- N_O in a-InGaZnO<sub>4</sub> (cooling rate 3 K/ps), per-site values, averaged: hybrid DFT (HSE06) (remark: a learned potential made the glass; not checked against measurements, and a related check on crystals missed; a single hole may be bound too weakly) trap depth E<sub>c</sub> − E<sub>t</sub> (0/+) 0.92 eV, trap depth E<sub>c</sub> − E<sub>t</sub> (-/0) 0.97 eV, trap level E<sub>t</sub> − E<sub>v</sub> (0/+) 1.67 eV, trap level E<sub>t</sub> − E<sub>v</sub> (-/0) 1.63 eV